formula; case; functional; remark; shift in the O K-edge absorption threshold with respect to the same atom without the defect [eV]; ΔE_centroid (O K-edge XAS, relative to the same atom without the defect) [eV]
a-InGaZnO4 at a low density of 5.24 g/cm³; "O atom (of a hydroxyl; neighbours In at 2.17 Å (which has 6 O), In at 2.17 Å (6 O); H at 0.973 Å; 0.97 Å from the defect) at interstitial H (charge +1; as a hydroxyl; nearest metals In at 2.4 Å, In at 2.6 Å, Ga at 2.9 Å, Ga at 3.0 Å and Zn at 3.2 Å)"; r²SCAN with half a core hole; "such values missed their lab check; a learned potential made the glass"; 2.02; 1.04
amorphous In-Ga oxide (In:Ga = 1:2); "O atom (of a hydroxyl; neighbours Ga at 1.98 Å (which has 5 O), In at 2.16 Å (6 O), In at 2.51 Å (7 O); H at 1.002 Å; 1.0 Å from the defect) at interstitial H (charge +1; as a hydroxyl; nearest metals Ga at 2.3 Å, Ga at 2.4 Å, In at 2.5 Å, Ga at 3.0 Å and In at 3.0 Å)"; LAK with a full core hole on r²SCAN geometries; "such values missed their lab check; a learned potential made the glass"; 1.86; 1.02
amorphous 1:4:1 indium-gallium-zinc oxide; "O atom (of a hydroxyl; neighbours Ga at 1.93 Å (which has 5 O), In at 2.30 Å (6 O); H at 0.967 Å; 0.97 Å from the defect) at interstitial H (charge +1; as a hydroxyl; nearest metals Ga at 2.4 Å, In at 2.8 Å, Ga at 2.8 Å, Ga at 3.0 Å and In at 3.1 Å)"; LAK with a full core hole on r²SCAN geometries; "such values missed their lab check; a learned potential made the glass"; 1.77; 1.07